Computed values

* Ba₂BiSbO₆ (#225), ε_[111] = +2%, uniaxial: PBE electron band mass 0.29 m0